* C₂Nb₃V (space group P3m1, no. 156), +1.5% [11̄00]/[112̄0] shear strain: MACE-MPA-0 (machine-learned potential) frequency of the lowest Γ-point optical mode (negative values denote imaginary frequencies) 61.96 1/cm